Calculated properties

clean Ru(0001), reaction [C4H9S]* + HfCp2Cl2 → Cl* + [C4H9S]Hf(C5H5)2Cl (HfCp2Cl2 = dichlorobis(cyclopentadienyl)hafnium) at a full inhibitor layer of butanethiol (bound by BuSH → C4H9S* + ½ H2; 5.7 per nm²), 1.57 nm² cell, gas at 10 Pa; transition-state theory on rev-vdW-DF2//r2SCAN+rVV10 (remark: not checked against measurements; from a constrained structure, not a true saddle; with estimated vibrations); log10 of the rate constant of the reaction from the adsorbed state in s⁻¹ (250 °C) -63.8
NH2/NH-terminated amorphous Si3N4 (4.3 NH2/nm², 4.3 NH/nm²), reaction N-H* + Hf(MeCp)2Me(OMe) → N-Hf(MeCp)2Me* + MeOH (Hf(MeCp)2Me(OMe) = methoxo(methyl)bis(methylcyclopentadienyl)hafnium) at a full inhibitor layer of acetylacetone (enol) (bound by Hacac + NH2* → C5H7O2* + NH3; 3.4 per nm²), less one molecule per cell,, 1.16 nm² cell, gas at 10 Pa; transition-state theory on ωB97M-V//r2SCAN+rVV10 (remark: not checked against measurements; a higher saddle may lie on the way; a spectator ligand has slipped on or left its metal; its edge-sharing tetrahedra may be unusually reactive; one patch of a glass that a learned potential made; the slab has a lower form; with estimated vibrations); log10 of the rate constant of the reaction from the adsorbed state in s⁻¹ (250 °C) -21.8
clean W(110), reaction Ru(tmm)(CO)3 → Ru(tmm)(CO)3* (between the inhibitors; Ru(tmm)(CO)3 = tricarbonyl(trimethylenemethane)ruthenium) at a full inhibitor layer of ethanol (bound by EtOH → C2H5O* + ½ H2; 6.7 per nm²), less one molecule per cell,, 1.48 nm² cell, gas at 10 Pa; transition-state theory on optB88-vdW//r2SCAN+rVV10 (remark: not checked against measurements; a structure isn't fully relaxed; from a constrained structure, not a true saddle; the inhibitors move aside, over an unknown barrier; the reference layer relaxed to a lower form; the top may be a constrained point on the way into the layer; with estimated vibrations); log10 of the rate constant of the reaction from the adsorbed state in s⁻¹ (250 °C) -1.9
(2×1)-reconstructed Si(100) with each dimer capped by one OH and one H (OH groups all on the same side of the row), reaction Si-H* + aniline → Si-NHPh* + H2, 1.18 nm² cell, gas at 10 Pa; transition-state theory on optB88-vdW//r2SCAN+rVV10 (remark: r2SCAN+rVV10 missed its lab check on sticking probabilities; with estimated vibrations); log10 of the rate constant of the reaction from the adsorbed state in s⁻¹ (250 °C) -3.9
amorphous Ta2O5 substrate (OH coverage 4.7 nm⁻²) bearing the MoCl4* and Cl* fragments of MoCl5 in a relaxed configuration where Mo has pulled one O off the surface, reaction MoOCl4* + H2 → MoHCl4(OH)*, 1.27 nm² cell, gas at 10 Pa; transition-state theory on ωB97M-V//r2SCAN+rVV10 (remark: not checked against measurements; a higher saddle may lie on the way; one patch of a glass that a learned potential made; the precursor's own reaction is doubtful; the reference surface relaxed to a lower form; the slab has a lower form; with estimated vibrations); log10 of the rate constant of the reaction from the adsorbed state in s⁻¹ (250 °C) -9.9
bare Cu(111), reaction [C2F3O2]* + Hf(NMe2)4 → NMe2* + [C2F3O2]Hf(NMe2)3* (Hf(NMe2)4 = tetrakis(dimethylamido)hafnium) at a full inhibitor layer of CF3COOH (bound by CF3COOH → C2O2F3* + ½ H2; 6.1 per nm²), 1.48 nm² cell, gas at 10 Pa; transition-state theory on optB88-vdW//r2SCAN+rVV10 (remark: not checked against measurements; a lower path may exist; from a constrained structure, not a true saddle; the adsorbed precursor is ionized, so this holds only at about one per cell; with estimated vibrations); log10 of the rate constant of the reaction from the adsorbed state in s⁻¹ (250 °C) -39.9
hydroxylated monoclinic ZrO2(-111) facet bearing 4.5 bridging OH groups per square nanometer, reaction [C6H5N]H* + HfCl4 → [C6H5N]HfCl3* + HCl at a full inhibitor layer of aniline (bound by aniline + OH* → C6H6N* + H2O; 2.3 per nm²), less one molecule per cell,, 1.33 nm² cell, gas at 10 Pa; transition-state theory on ωB97M-V//r2SCAN+rVV10 (remark: not checked against measurements; a higher saddle may lie on the way; from a constrained structure, not a true saddle; with estimated vibrations); log10 of the rate constant of the reaction from the adsorbed state in s⁻¹ (250 °C) -3.5
amorphous SiO2 with 4.1 OH per nm², reaction O-[C4H12NSi]* + Hf(NEtMe)4 → O-Hf(NEtMe)3* + [C4H12NSi]NEtMe (Hf(NEtMe)4 = tetrakis(ethylmethylamido)hafnium) at a full inhibitor layer of bis(dimethylamino)dimethylsilane (bound by SiMe2(NMe2)2 + H* → SiC4H12N* + C2H7N; 2.1 per nm²), less one molecule per cell,, 1.45 nm² cell, gas at 10 Pa; transition-state theory on optB88-vdW//r2SCAN+rVV10 (remark: not checked against measurements; one patch of a glass that a learned potential made; the reference layer relaxed to a lower form; the slab has a lower form; with estimated vibrations); log10 of the rate constant of the reaction from the adsorbed state in s⁻¹ (250 °C) -6.4
amorphous TiO2 with 4.1 OH per nm², reaction O-H* + Ru(EtCp)2 → O-Ru(EtCp)* + EtCpH (Ru(EtCp)2 = bis(ethylcyclopentadienyl)ruthenium) at a full inhibitor layer of butylphosphonic acid (bound by BuPO3H2 + OH* → PC4H10O3* + H2O; 3.4 per nm²), 1.46 nm² cell, gas at 10 Pa; transition-state theory on rev-vdW-DF2//r2SCAN+rVV10 (remark: not checked against measurements; from a constrained structure, not a true saddle; its electronic state is in doubt; one patch of a glass that a learned potential made; with estimated vibrations); log10 of the rate constant of the reaction from the adsorbed state in s⁻¹ (250 °C) -74.1
non-crystalline HfO2 with 6.7 surface OH groups per square nanometer, reaction [C6H5N]H* + Hf(OtBu)4 → [C6H5N]Hf(OtBu)3* + tBuOH (Hf(OtBu)4 = tetrakis(tert-butoxo)hafnium) at a full inhibitor layer of aniline (bound by aniline + OH* → C6H6N* + H2O; 4.2 per nm²), 1.19 nm² cell, gas at 10 Pa; transition-state theory on HSE06-D3(BJ)//r2SCAN+rVV10 (remark: not checked against measurements; crowded by its periodic images; from a constrained structure, not a true saddle; one patch of a glass that a learned potential made; the products lie above the transition state; with estimated vibrations); log10 of the rate constant of the reaction from the adsorbed state in s⁻¹ (250 °C) -21.0
bare (100) face of TiN, reaction [C5H4N]* + Ru(chd)(CO)3 → [C5H4N]Ru(chd)(CO)2* + CO (Ru(chd)(CO)3 = tricarbonyl(1,3-cyclohexadiene)ruthenium) at a full inhibitor layer of pyridine (bound by pyridine → C5H4N* + ½ H2; 4.5 per nm²), less one molecule per cell,, 1.78 nm² cell, gas at 10 Pa; transition-state theory on optB88-vdW//r2SCAN+rVV10 (remark: not checked against measurements; a spectator ligand has slipped on or left its metal; from a constrained structure, not a true saddle; other bonds change too; with estimated vibrations); log10 of the rate constant of the reaction from the adsorbed state in s⁻¹ (250 °C) -12.7
bare Mo(110), reaction [C4H9S]* + AlEt3 → Et* + [C4H9S]AlEt2 (AlEt3 = triethylaluminium) at a full inhibitor layer of butanethiol (bound by BuSH → C4H9S* + ½ H2; 5.9 per nm²), less one molecule per cell,, 1.54 nm² cell, gas at 10 Pa; transition-state theory on rev-vdW-DF2//r2SCAN+rVV10 (remark: not checked against measurements; a higher saddle may lie on the way; from a constrained structure, not a true saddle; the top may be a constrained point on the way into the layer; with estimated vibrations); log10 of the rate constant of the reaction from the adsorbed state in s⁻¹ (250 °C) -9.5